Relaxed structures from a DFT study of Al(C2H5)3 adsorbed on Al/Sc-terminated Al3Sc(111) precovered with 5.2 I per nm²

They can include metastable forms and reference structures, such as a clean host or a free molecule. Learned potentials proposed many of the starting structures, and made any amorphous part.

A slab (Al49C6H15I6Sc16), relaxed in rev-vdW-DF2 with the first 32 atoms held:
92
Lattice="11.5808 0 0 -5.7904 10.0292 0 0 0 27.5" pbc="T T F"
Sc 0 0 6
Al 2.895 0 6
Sc 5.79 0 6
Al 8.686 0 6
Al -1.448 2.507 6
Al 1.448 2.507 6
Al 4.343 2.507 6
Al 7.238 2.507 6
Sc -2.895 5.015 6
Al 0 5.015 6
Sc 2.895 5.015 6
Al 5.79 5.015 6
Al -4.343 7.522 6
Al -1.448 7.522 6
Al 1.448 7.522 6
Al 4.343 7.522 6
Al 1.448 0.836 8.364
Al 4.343 0.836 8.364
Al 7.238 0.836 8.364
Al 10.133 0.836 8.364
Sc 0 3.343 8.364
Al 2.895 3.343 8.364
Sc 5.79 3.343 8.364
Al 8.686 3.343 8.364
Al -1.448 5.85 8.364
Al 1.448 5.85 8.364
Al 4.343 5.85 8.364
Al 7.238 5.85 8.364
Sc -2.895 8.358 8.364
Al 0 8.358 8.364
Sc 2.895 8.358 8.364
Al 5.79 8.358 8.364
Al -0.016 1.693 10.733
Al 5.791 1.689 10.719
Al 1.453 4.184 10.712
Al 4.311 4.19 10.709
Al -1.47 9.192 10.739
Al 1.423 9.184 10.693
Al 4.369 9.194 10.689
Sc 8.673 1.645 10.755
Sc 2.888 1.681 10.775
Al -1.47 4.182 10.781
Al 7.26 4.198 10.764
Al -2.895 6.715 10.782
Sc -0.012 6.677 10.783
Al 2.892 6.723 10.819
Sc 5.794 6.676 10.783
Al -4.327 9.195 10.753
Al 2.905 9.888 12.998
Sc 5.8 0.035 13.061
Sc 11.559 0.032 13.123
Al 1.37 2.518 13.123
Al 4.396 2.526 13.087
Al -1.47 2.571 13.131
Al 0.015 4.91 13.102
Al 5.757 4.912 13.084
Al 1.387 7.59 13.147
Al 7.259 2.569 13.157
Sc 2.883 5.009 13.152
Al -4.32 7.649 13.172
Al 4.38 7.581 13.156
Al -1.47 7.66 13.208
Al -2.896 10.027 13.234
Sc -2.901 5.066 13.252
I 6.899 1.034 15.537
I 2.971 3.095 15.488
I 6.771 5.57 15.549
I -1.075 5.747 15.541
I 2.828 6.89 15.502
I 10.977 0.631 15.848
H -2.818 9.989 16.058
H -3.377 8.379 16.524
C -3.008 9.337 16.937
H -0.893 8.693 17.069
H 0.425 3.308 17.571
H 5.161 7.693 17.597
C -1.693 9.115 17.703
H 4.488 0.028 18.122
Al 1.364 0.17 18.052
H 2.652 2.396 18.428
H 6.537 7.063 18.513
H -1.829 8.419 18.547
C 0.584 3.046 18.631
C 5.616 7.662 18.601
C 1.691 1.99 18.793
H -0.384 2.682 19.012
C 5.913 9.073 19.121
H 0.811 3.983 19.167
H 4.926 7.099 19.252
H 4.97 9.63 19.273
H 1.854 1.814 19.875
H 6.366 9.01 20.13

A slab (Al49C6H15I6Sc16), relaxed in rev-vdW-DF2 with the first 32 atoms held:
92
Lattice="11.5808 0 0 -5.7904 10.0292 0 0 0 27.5" pbc="T T F"
Sc 0 0 6
Al 2.895 0 6
Sc 5.79 0 6
Al 8.686 0 6
Al -1.448 2.507 6
Al 1.448 2.507 6
Al 4.343 2.507 6
Al 7.238 2.507 6
Sc -2.895 5.015 6
Al 0 5.015 6
Sc 2.895 5.015 6
Al 5.79 5.015 6
Al -4.343 7.522 6
Al -1.448 7.522 6
Al 1.448 7.522 6
Al 4.343 7.522 6
Al 1.448 0.836 8.364
Al 4.343 0.836 8.364
Al 7.238 0.836 8.364
Al 10.133 0.836 8.364
Sc 0 3.343 8.364
Al 2.895 3.343 8.364
Sc 5.79 3.343 8.364
Al 8.686 3.343 8.364
Al -1.448 5.85 8.364
Al 1.448 5.85 8.364
Al 4.343 5.85 8.364
Al 7.238 5.85 8.364
Sc -2.895 8.358 8.364
Al 0 8.358 8.364
Sc 2.895 8.358 8.364
Al 5.79 8.358 8.364
Al -0.012 1.704 10.741
Al 5.8 1.702 10.738
Al 1.462 4.194 10.708
Al 4.314 4.196 10.706
Al -4.324 9.195 10.745
Al -1.469 9.196 10.738
Al 1.416 9.188 10.685
Al 4.37 9.19 10.685
Sc 8.685 1.648 10.78
Sc 2.897 1.686 10.765
Al -1.484 4.197 10.76
Al 7.265 4.195 10.769
Al -2.898 6.72 10.772
Sc -0.016 6.676 10.787
Al 2.892 6.729 10.826
Sc 5.797 6.67 10.782
Al 2.892 9.855 12.973
Sc 5.803 0.037 13.07
Sc 11.559 0.029 13.073
Al 1.401 2.513 13.105
Al 4.384 2.534 13.085
Al 0.02 4.893 13.063
Al 5.759 4.907 13.091
Al 2.885 0.007 13.217
Al -1.481 2.589 13.201
Al 7.278 2.58 13.181
Sc 2.884 5.006 13.166
Al 1.379 7.584 13.168
Al 4.402 7.574 13.166
Al -4.324 7.66 13.188
Al -1.478 7.669 13.2
Sc -2.895 5.087 13.252
I 2.85 3.053 15.529
I 2.909 6.88 15.515
I 6.686 1.15 15.572
I 10.663 1.083 15.589
I 6.787 5.612 15.553
I -1.054 5.824 15.579
H -3.027 8.467 16.117
C -2.952 8.981 17.092
H -1.96 9.458 17.121
H -3.704 9.79 17.081
H 0.472 8.413 17.262
H -0.843 3.527 17.99
H 8.336 4.405 18.203
H -4.174 7.567 18.204
C -3.158 7.999 18.258
C 0.559 8.345 18.359
H 0.713 6.175 18.503
Al -1.836 6.535 18.52
H 1.616 8.543 18.609
H -0.031 9.179 18.773
C -2.455 4.693 18.921
C 0.065 6.988 18.88
C -1.36 3.614 18.96
H 9.822 2.614 19.201
H -3.144 8.571 19.209
H -0.588 3.846 19.71
H 8.608 4.732 19.9
H 0.187 6.947 19.981

A slab (Al49C6H15I6Sc16), relaxed in rev-vdW-DF2 with the first 32 atoms held:
92
Lattice="11.5808 0 0 -5.7904 10.0292 0 0 0 27.5" pbc="T T F"
Sc 0 0 6
Al 2.895 0 6
Sc 5.79 0 6
Al 8.686 0 6
Al -1.448 2.507 6
Al 1.448 2.507 6
Al 4.343 2.507 6
Al 7.238 2.507 6
Sc -2.895 5.015 6
Al 0 5.015 6
Sc 2.895 5.015 6
Al 5.79 5.015 6
Al -4.343 7.522 6
Al -1.448 7.522 6
Al 1.448 7.522 6
Al 4.343 7.522 6
Al 1.448 0.836 8.364
Al 4.343 0.836 8.364
Al 7.238 0.836 8.364
Al 10.133 0.836 8.364
Sc 0 3.343 8.364
Al 2.895 3.343 8.364
Sc 5.79 3.343 8.364
Al 8.686 3.343 8.364
Al -1.448 5.85 8.364
Al 1.448 5.85 8.364
Al 4.343 5.85 8.364
Al 7.238 5.85 8.364
Sc -2.895 8.358 8.364
Al 0 8.358 8.364
Sc 2.895 8.358 8.364
Al 5.79 8.358 8.364
Al 5.805 1.628 10.71
Sc 2.901 1.66 10.745
Sc 8.699 1.678 10.747
Al -1.459 4.188 10.665
Al 1.45 4.183 10.741
Al 7.239 4.174 10.686
Al -2.879 6.708 10.716
Al 2.888 6.691 10.728
Al 0.007 1.632 10.763
Al 4.347 4.175 10.79
Sc 0.003 6.675 10.781
Sc 5.793 6.689 10.795
Al -4.337 9.181 10.8
Al -1.429 9.168 10.778
Al 1.448 9.166 10.765
Al 4.353 9.188 10.795
Al 1.399 2.536 13.022
Al 4.398 2.515 13.039
Al 7.175 2.566 12.977
Al -1.404 2.583 13.07
Al -0.09 4.96 13.118
Al 5.821 4.994 13.092
Sc 8.676 5.013 13.057
Al 4.222 7.525 13.124
Al -2.821 9.954 13.114
Al 2.876 9.992 13.088
Sc 2.829 5.029 13.18
Al -4.215 7.515 13.151
Al 1.457 7.61 13.237
Sc 5.823 0.037 13.317
Al -1.443 7.544 13.26
Sc -5.766 10.014 13.326
H 6.703 1.018 15.145
H 4.918 0.82 15.204
I 1.937 1.086 15.51
I 9.792 1.106 15.457
I 4.496 4.185 15.455
I 5.872 7.867 15.511
I 0.886 5.033 15.608
C 5.878 0.452 15.652
I 8.315 4.567 15.766
Al 0.285 8.428 15.883
H -2 7.14 15.961
H 2.713 7.517 16.154
C -1.487 7.857 16.624
H -2.116 8.768 16.588
C 2.055 8.136 16.788
H 2.536 9.13 16.809
C 5.872 0.894 17.122
H 5.765 1.988 17.216
H 6.808 0.616 17.629
H 5.038 0.432 17.674
C -1.49 7.277 18.047
H -0.916 6.338 18.102
H 1.586 6.559 18.248
C 2.032 7.564 18.213
H -2.515 7.046 18.386
H 3.05 7.481 18.631
H -1.049 7.969 18.781
H 1.45 8.196 18.901

A slab (Al49C6H15I6Sc16), relaxed in rev-vdW-DF2 with the first 32 atoms held:
92
Lattice="11.5808 0 0 -5.7904 10.0292 0 0 0 27.5" pbc="T T F"
Sc 0 0 6
Al 2.895 0 6
Sc 5.79 0 6
Al 8.686 0 6
Al -1.448 2.507 6
Al 1.448 2.507 6
Al 4.343 2.507 6
Al 7.238 2.507 6
Sc -2.895 5.015 6
Al 0 5.015 6
Sc 2.895 5.015 6
Al 5.79 5.015 6
Al -4.343 7.522 6
Al -1.448 7.522 6
Al 1.448 7.522 6
Al 4.343 7.522 6
Al 1.448 0.836 8.364
Al 4.343 0.836 8.364
Al 7.238 0.836 8.364
Al 10.133 0.836 8.364
Sc 0 3.343 8.364
Al 2.895 3.343 8.364
Sc 5.79 3.343 8.364
Al 8.686 3.343 8.364
Al -1.448 5.85 8.364
Al 1.448 5.85 8.364
Al 4.343 5.85 8.364
Al 7.238 5.85 8.364
Sc -2.895 8.358 8.364
Al 0 8.358 8.364
Sc 2.895 8.358 8.364
Al 5.79 8.358 8.364
Al -0.015 1.707 10.703
Sc 2.875 1.696 10.74
Al -1.449 4.209 10.73
Al 4.321 4.197 10.726
Al 7.24 4.19 10.71
Al -2.912 6.724 10.715
Sc -0.019 6.713 10.737
Al -4.34 9.22 10.729
Al 1.425 9.211 10.727
Al 4.345 9.202 10.706
Al 5.8 1.689 10.807
Sc 8.696 1.677 10.809
Al 1.435 4.215 10.789
Al 2.905 6.698 10.803
Sc 5.8 6.693 10.815
Al -1.457 9.232 10.784
Sc -0.026 0.063 13.048
Al 5.785 4.879 13.026
Al 2.888 9.891 13.015
Al 1.365 2.543 13.075
Al 4.365 2.51 13.091
Al -0.04 5.032 13.14
Sc -2.922 5.08 13.067
Al 1.47 7.519 13.098
Al -1.523 7.564 13.073
Al 2.853 0.01 13.15
Al 7.289 2.588 13.21
Al -1.426 2.67 13.224
Al 4.388 7.604 13.213
Sc 5.808 0.01 13.268
Sc 2.914 5.024 13.271
Al -4.332 7.677 13.263
I 2.575 3.062 15.519
I -0.217 8.038 15.516
I 10.526 0.952 15.599
I 6.57 1.666 15.648
I 7.685 6.042 15.591
I 3.747 6.659 15.66
H -3.795 9.818 16.517
H 9.05 3.159 17.429
C -3.611 9.584 17.581
H -2.533 9.368 17.679
H 2.635 9.769 17.664
H -4.147 8.644 17.792
H -0.104 3.574 18.117
H 2.28 1.615 18.286
H 4.816 8.67 18.416
C 1.714 0.692 18.504
C 9.338 3.38 18.47
Al -0.236 1.077 18.555
H -2.418 4.458 18.628
C 2.878 9.607 18.727
C -0.787 2.976 18.75
H 2.364 8.68 19.035
C 4.394 9.54 18.955
H 8.63 2.838 19.116
H 8.206 0.405 19.287
H 1.986 0.436 19.548
H -0.52 3.263 19.787
H 4.594 9.319 20.024

A slab (Al49C6H15I6Sc16), relaxed in rev-vdW-DF2 with the first 32 atoms held:
92
Lattice="11.5808 0 0 -5.7904 10.0292 0 0 0 27.5" pbc="T T F"
Sc 0 0 6
Al 2.895 0 6
Sc 5.79 0 6
Al 8.686 0 6
Al -1.448 2.507 6
Al 1.448 2.507 6
Al 4.343 2.507 6
Al 7.238 2.507 6
Sc -2.895 5.015 6
Al 0 5.015 6
Sc 2.895 5.015 6
Al 5.79 5.015 6
Al -4.343 7.522 6
Al -1.448 7.522 6
Al 1.448 7.522 6
Al 4.343 7.522 6
Al 1.448 0.836 8.364
Al 4.343 0.836 8.364
Al 7.238 0.836 8.364
Al 10.133 0.836 8.364
Sc 0 3.343 8.364
Al 2.895 3.343 8.364
Sc 5.79 3.343 8.364
Al 8.686 3.343 8.364
Al -1.448 5.85 8.364
Al 1.448 5.85 8.364
Al 4.343 5.85 8.364
Al 7.238 5.85 8.364
Sc -2.895 8.358 8.364
Al 0 8.358 8.364
Sc 2.895 8.358 8.364
Al 5.79 8.358 8.364
Al 5.772 1.626 10.709
Sc 8.675 1.66 10.742
Al -1.46 4.185 10.737
Al 1.45 4.183 10.668
Al 4.332 4.179 10.681
Al -2.892 6.694 10.729
Al 2.878 6.702 10.717
Al -0.014 1.63 10.763
Sc 2.879 1.673 10.751
Al 7.224 4.169 10.799
Sc -0.011 6.672 10.785
Sc 5.781 6.686 10.795
Al -4.362 9.183 10.786
Al -1.453 9.161 10.772
Al 1.421 9.168 10.772
Al 4.334 9.182 10.802
Al -1.412 2.537 13.024
Al 7.178 2.506 13.042
Al 4.403 2.576 12.97
Al 1.389 2.579 13.063
Al 0.066 4.953 13.116
Sc 2.891 5.01 13.061
Al 5.742 4.997 13.097
Al -4.234 7.525 13.124
Al -2.9 9.976 13.081
Al 2.805 9.961 13.116
Sc -2.84 5.028 13.181
Al 4.206 7.509 13.152
Al -1.465 7.603 13.238
Sc 5.743 0.036 13.318
Al 1.431 7.549 13.26
Sc 5.753 10.011 13.324
H 4.85 1.018 15.124
H 6.633 0.832 15.215
I 1.773 1.102 15.449
I 9.624 1.092 15.51
I 7.065 4.203 15.457
I 5.677 7.871 15.514
C 5.67 0.457 15.648
I -0.897 5.038 15.61
I 3.236 4.565 15.771
Al -0.31 8.432 15.882
H 2.002 7.19 15.952
H -2.732 7.503 16.159
C 1.464 7.875 16.63
H 2.073 8.801 16.626
C -2.079 8.133 16.787
H -2.571 9.123 16.8
C 5.647 0.908 17.115
H 5.762 2.001 17.206
H 4.699 0.638 17.603
H 6.466 0.442 17.687
C 1.468 7.256 18.036
H 0.91 6.307 18.062
C -2.051 7.573 18.216
H -1.594 6.572 18.259
H 2.494 7.033 18.375
H -3.068 7.482 18.636
H 1.01 7.921 18.785
H -1.474 8.216 18.9
